First-principles data

With r2SCAN with half a core hole, we obtain for an O atom (of a hydroxyl; neighbours Ga at 2.04 Å (which has 5 O), Zn at 2.19 Å (5 O), In at 2.21 Å (7 O); H at 0.974 Å; 0.97 Å from the defect) at interstitial H (charge +1; as a hydroxyl; nearest metals Zn at 2.3 Å, Ga at 2.4 Å, In at 2.6 Å, Ga at 3.0 Å and In at 3.0 Å) in amorphous phase of In-Ga-Zn-O with 3:2:1 cation stoichiometry (remark: such values missed their lab check; a learned potential made the glass) a ΔE_onset (O K-edge XAS, relative to the same atom without the defect) of 2.07 eV and a centre-of-gravity shift of the O K-edge absorption spectrum with respect to the same atom in the defect-free cell of 1.26 eV. With r²SCAN, we obtain for an O atom (bonded to 4 In; 2.98 Å from the defect) at interstitial H (charge -1; as a hydroxyl; nearest metals Zn at 2.5 Å, In at 2.6 Å, In at 2.6 Å, Ga at 2.6 Å and In at 2.9 Å) in amorphous phase of In-Ga-Zn-O with 3:1:1 cation stoichiometry (remark: such values missed their lab check; a learned potential made the glass; metals trap two of the electrons, and in HSE06 such forms are almost never as stable as charge +1; includes a lasting rearrangement of the glass) a C_Q (e²qQ/h) of ¹⁷O of 2.00 MHz and an asymmetry ηQ of the quadrupole coupling tensor of 0.26. With r2SCAN+rVV10 on rev-vdW-DF2 geometries, we obtain for an ordered monolayer of the amine C10H6F17N (R-NH2 → RNH2*, R = 1H,1H,2H,2H-perfluorodecyl) on bare (0001)-oriented cobalt surface (molecular coverage 3.17 nm⁻², 1 per periodic cell) (remark: this kind of calculation missed its lab check; such changes were mostly too negative) a ΔΦ of -1.38 eV. Calculations on the complex formed by B on the Si site and F on the O site in sinoite (Si2N2O) (charge -1, spin 1/2, about C1 symmetry, nucleus: Si with 1 F at 1.69 Å and 3 N at 1.79 to 1.91 Å, with the most spin) with HSE (remark: this charge is never the stable one; the isotropic part lacks core polarization) yield a weakest principal silicon-29 hyperfine coupling of -968 MHz, a middle principal silicon-29 HFC value by magnitude of -977 MHz and a silicon-29 hyperfine interaction along the principal axis of strongest coupling of -1106 MHz. Calculations on the reaction GeH4(g) + NH2* → NH(GeH3)* + H2(g) (exchange with a surface group; the two bonds swap partners) at a surface Al atom on H-passivated AlN(0001), except at the reaction site (H coverage of 3/4 monolayer, adjacent Al-H group, surface supercell of 1.00 nm²) with HSE06-D3(BJ)//r2SCAN+rVV10 (remark: not checked against measurements; the surface rearranged as it relaxed) yield an E_ads before reaction (negative = bound) of -0.94 eV, a reaction energy from separated reactants to separated products of 0.26 eV, a ΔE_rxn from the separated reactants to the adsorbed products, prior to desorption of -0.15 eV and an energy required to desorb the gaseous product of 0.41 eV. Calculations on O interstitial near the Ge(001) interface with HfO2 (5.9 Å into the amorphous HfO2 from interface 1, the upper (001) face of Ge against HfO2, bonded to 3 Hf + 1 O at charge 0, bonded to 3 Hf at charge -2) with HSE (remark: one site in one model; one charge is only metastable; includes a wider rearrangement of the stack; the defect moves or rebonds away from this site; its depth differs with its charge; this method missed its lab check) yield a Fermi level above the amorphous HfO2 VBM at which charge states -1 and -2 have equal formation energy of 1.03 eV and an E_CBM(a-HfO2) − ε(-1/-2) of 4.53 eV. Calculations on a Ti atom (bonded to 3 N at 2.04 to 2.10 Å and 2 O at 2.12 to 2.19 Å; 3.8 Å from the defect's centre; in the electrode's outer plane that the polarization points towards) at Cl on O's site (1.6 Å into the orthorhombic Hf0.5Zr0.5O2 from the electrode's outer plane that the polarization points towards) in a stack of orthorhombic Hf0.5Zr0.5O2 between TiN(111) electrodes with PBEsol ΔSCF on r2SCAN geometries (remark: atoms' shifts narrowly missed their lab check; one small model of the interface; includes a wider rearrangement of the stack; atoms move off their sites; the stack's own moments are left out) yield a Ti 2p3/2 XPS peak position in binding energy (EF = 0, calibrated to one measured peak) of 455.26 eV, an EB(Ti 2p) − mean EB(Ti 2p, defect-free electrode interior) of -0.30 eV, an initial-state Ti 2p CLS vs. the mean electrode-interior line without the defect of -0.20 eV and a total minus initial-state Ti 2p core-level shift, both measured from the mean line inside the electrode in the defect-free model of -0.10 eV. Calculations on the etch step CHF3(g) → CF2 (on 2 Si) + F (on 1 Si) + H (on 1 Si), with the surface's Si-Si parted (CHF3 breaking its C-F bond) on adsorbate-free Si(111) 2×2 reconstruction with adatoms and rest atoms (1.54 nm^2 surface supercell) with rev-vdW-DF2//r2SCAN+rVV10 (remark: not checked against measurements) yield an intrinsic activation energy (relative to the adsorbed reactant) of 0.95 eV, a transition state energy with respect to the separated reactants of 0.70 eV, an Eb,rev of 3.38 eV and an overall activation energy, taken as the largest climb from any state to a later one of 0.95 eV. With RPBE//r2SCAN+rVV10, we obtain for the etch step (*O)SiF3 + Cl(g) → *O• + SiClF3(g) (Cl• breaking the last Si-O back bond, from the Si side; once the site has reacted with 1 HF) on amorphous-phase SiO2, θ(F) = 4.1 nm⁻² (bonded neighbors of one Si in the initial state: F (1.56 Å), F (1.56 Å), F (1.57 Å), O (1.60 Å), lateral cell area 1.45 nm²) (remark: not checked against measurements; one patch of a glass that a learned potential made; one site of one small amorphous model; the surface is metastable, as it has a lower form) an E_des(product) of -0.17 eV. With DD-PBE0 on HSE06 geometries, we obtain for the complex formed by a Si-on-Hf antisite defect and H in an interstitial position in hafnon (HfSiO4) (charge 0, spin 1/2, about C1 symmetry, nucleus: O with 1 Si at 1.61 Å and 1 Hf at 2.05 Å, 2.47 Å from the atom with the most spin) (remark: this charge is never the stable one) an isotropic ¹⁷O hyperfine constant A_iso of -26.7 MHz, an electron–nuclear dipolar coupling constant T for ¹⁷O (A∥ = A_iso + 2T) of -6.20 MHz, an oxygen-17 quadrupole coupling constant (QCC) of -3.27 MHz and a net spin within the atom's Voronoi cell of 0.042 electrons. Calculations on an In atom (bonded to 6 O; 3.89 Å from the defect) at an O vacancy (charge +2; the missing O was bonded to 2 In and 1 Ga; nearest metals In at 2.2 Å, In at 2.2 Å, Ga at 2.9 Å, In at 3.1 Å and Ga at 3.2 Å) in amorphous indium gallium oxide with an atomic In:Ga ratio of 2:1 with HSE06 on r2SCAN geometries (remark: such values missed their lab check, which had only other elements; a learned potential made the glass) yield a ¹¹⁵In NQCC (C_Q) of -417 MHz. Calculations on a hydroxyl's O at an O vacancy holding two H (charge +2) in amorphous In-Ga-Zn oxide (In:Ga:Zn = 1:3:2) with LAK ΔSCF on r2SCAN geometries (remark: a learned potential made the glass; without the cell's charged background, about 0.2 eV higher per unit of positive charge; some sites include a lasting rearrangement of the glass) yield an average O 1s binding energy shift of 8 sites with respect to the O average in the defect-free film of 1.67 eV, an O 1s binding energy minus its mean over O atoms in the defect-free film, lowest of 8 sites of 0.90 eV and a highest O 1s core-level shift among 8 sites, relative to the mean O 1s binding energy of the defect-free film of 2.46 eV. With rev-vdW-DF2, we obtain for an ordered monolayer of the phosphonic acid C11H25O3P (R-PO(OH)2 → RPO3H* + ½ H2, R = undecyl) on bare (111)-oriented gold surface (remark: not checked against measurements; without the herringbone reconstruction; a small difference, which magnifies errors) a reaction energy ΔEr per molecule inserted into the monolayer (from 3.43 to 3.92 molecules/nm², negative if downhill) of -1.2 eV and a reaction energy ΔEr per molecule inserted into the monolayer (from 3.92 to 4.58 molecules/nm², negative if downhill) of -1.6 eV. Calculations on a Pt atom (bonded to 1 H at 1.58 Å and 9 Pt at 2.68 to 3.08 Å; bonded to the added H; in the electrode's outer plane) at H on O's site (1.7 Å into the monoclinic HfO2(010) from the electrode's outer plane) in a stack of Pt(111)-electrode/monoclinic HfO2(010)/Pt(111)-electrode structure with PBEsol ΔSCF on r2SCAN geometries (remark: atoms' shifts narrowly missed their lab check; one small model of the interface) yield an EB(Pt 4f) − mean EB(Pt 4f, defect-free electrode interior) of 0.61 eV, an initial-state Pt 4f CLS vs. the mean electrode-interior line without the defect of 0.25 eV and a total minus initial-state Pt 4f core-level shift, both measured from the mean line inside the electrode in the defect-free model of 0.36 eV. With ωB97X-D3(BJ), we obtain for the gas-phase oxidative addition IrCl(CO)3 + CH3CH2I → Ir(C2H5)ClI(CO)3 an entropy of reaction at 298 K and 1 bar of -181.2 J/(mol K) and a ZPE contribution to the enthalpy of reaction of 5.0 kJ/mol. Calculations on Co on the C site in Si2CN4 in No. 41 with HSE (remark: this method missed its lab check on levels) yield an emission bandwidth at 300 K for electron capture by a center of charge 0 of 0.66 eV.